Calculated properties

Within RPBE//rev-vdW-DF2, the reaction MoO2(acac)2* → MoO(acac)2* + O* on Mo(111) (acac: acetylacetonate) (remark: this method puts whole depositions too far uphill) is found to have an energy of reaction with all species adsorbed separately of -0.48 eV.
Within rev-vdW-DF2, the loss of one I atom from adsorbed CH3CH2I to the Ir(111) surface, leaving C2H5* and I*, at a fluorine precoverage of 11.6 atoms per nm² (1.03 nm² cell) (remark: not checked against measurements) is found to have an energy of reaction with all species adsorbed separately of -1.22 eV.
the reaction CH3C(CH2)(CH3)N* → CH3C(CH2)CH3* + N* on Si-terminated Mo3Si(110) precovered with 14.8 Si per nm² (1.35 nm² cell) was studied in RPBE//rev-vdW-DF2 (remark: not checked against measurements; the surface itself rearranges; an adsorbed state may be short-lived; the layer rearranges into a higher form than its reference, and a lower one may exist; the layer rearranges into a lower form than its reference; the layer has a lower arrangement that the search missed), where its energy of reaction with all species adsorbed separately equals -0.36 eV.
Within HSE06-D3(BJ)//r²SCAN+rVV10, the reaction N2H4(g) + CH3* → N2H3* + CH4(g) (exchange with a surface group; the molecule's H atom bonds to the surface group's C atom, and the rest of the molecule stays on the surface) at a surface In atom on otherwise H-covered InN(0001) (H on three top atoms in four, a neighbouring In bears H, 1.30 nm² cell) (remark: not checked against measurements; its electronic state is in doubt) is found to have an energy of reaction between isolated reactants and isolated products of -0.40 eV and an E_des of the gaseous product of 0.14 eV.
Within RPBE//rev-vdW-DF2, the reaction Hf(N(CH3)2)4(NH)* → Hf(N(CH3)2)3(NH)* + N(CH3)2* on Hf/N-terminated HfN(100) (remark: this method puts whole depositions too far uphill) is found to have an energy of reaction with all species adsorbed separately of -0.87 eV.
the reaction Al(Cp)* → Al* + (Cp)* on Al-terminated Ni2Al3(10-11) was studied in rev-vdW-DF2 (remark: this method puts whole depositions too far uphill), where its energy of reaction with all species adsorbed separately equals -0.81 eV.
Within r²SCAN+rVV10, the etch step *RuCl2 + *Cl → RuCl3(g) (the Ru is an adatom, and takes Cl from the terrace) on RuAl(110) surface carrying 1.0 Cl atoms per nm² on its terrace (1.00 nm² cell) (remark: not checked against measurements; r2SCAN+rVV10's magnetism here may be an artefact; the open-shell product is less sure) is found to have an energy change of reaction through to fully separated products of 5.43 eV and an E_des of the product from its lowest-energy adsorbed state found of 5.00 eV.
Within optB88-vdW//rev-vdW-DF2, the dissociation step *SiHCH3 → *CH3 + *SiH on the (0001) facet of Ti5Si3 terminated by both Si and Ti (remark: not checked against measurements; the program warned about an electronic state) is found to have an energy of reaction with all species adsorbed separately of -0.46 eV.
Within optB88-vdW//rev-vdW-DF2, the reaction Ru(dmpd)2* → Ru(CH3C(CH)CHC(CH2)CH3)(dmpd)* + H* on Ru(0001) (dmpd: 2,4-dimethylpentadienyl) (remark: this method puts whole depositions too far uphill) is found to have an energy of reaction with all species adsorbed separately of -2.74 eV.
Within r²SCAN on r²SCAN+rVV10 geometries, the reaction Si-O + CH3OH → Si-OCH3 + H-O of one molecule with one Si-O bond in OSG (SiCOH) with one methyl group per three Si atoms (modeled as Si30C10O55H30) (at one 1.62 Å bond picked as typical, with the attacked Si bonded to 4 O, and the leaving O to 2 Si at an angle of 136° to the bond) (remark: the same calculation in r2SCAN+rVV10 missed its lab check on reaction energies; the glass is a bond-switching model) is found to have an overall reaction energy from the free gas molecule and guest-free glass to the product (negative if downhill) of 1.07 eV.
Within HSE06-D3(BJ)//r²SCAN+rVV10, the ligand transfer F* + SiCl(CH3)3 → Cl* + SiF(CH3)3, which hands Cl to a top Al atom (originally bonded to 6 F) on alpha-AlF3 (01-12), 6-fold coordinated site (1.92 nm² cell) (remark: not checked against measurements; the product has a lower form) is found to have an E_rxn, isolated reactants to isolated products of 0.77 eV and a desorption energy (E_des) of the gas-phase product of 1.39 eV.
Within optB88-vdW//rev-vdW-DF2, the H2O* → OH* + H* step on the (101) face of Al/Cu-terminated θ-CuAl2 (remark: not checked against measurements) is found to have an energy of reaction with all species adsorbed separately of -0.96 eV.
The ligand transfer F* + TiCl4 → Cl* + TiFCl3, which hands Cl to a top Ga atom (originally bonded to 3 N and 3 F) on GaN(0001) with three F for every four top Ga atoms (1.40 nm² cell) was studied in rev-vdW-DF2//r²SCAN+rVV10 (remark: not checked against measurements; other bonds change too; the polar slab has an unscreened field), where its energy change from the most tightly bound state found to the separated products equals 2.18 eV.
cleavage of Al(CH3)ClF* into Al(CH3)Cl* + F* on a D0₂₃ ZrAl3(110) slab terminated by Al was studied in r²SCAN+rVV10//rev-vdW-DF2 (remark: this method puts whole depositions too far uphill), where its energy of reaction with all species adsorbed separately equals 0.30 eV.
Within optB88-vdW//rev-vdW-DF2, the surface reaction AlClI3* → AlI3* + Cl* over η2-CuAl(001) (Al/Cu termination, b < c < a setting) (remark: this method puts whole depositions too far uphill) is found to have an energy of reaction with all species adsorbed separately of -0.08 eV.
the reaction SiH2CH3* → CH3* + SiH2* on Pt(111) was studied in r²SCAN+rVV10//rev-vdW-DF2 (remark: not checked against measurements), where its energy of reaction with all species adsorbed separately equals -0.65 eV.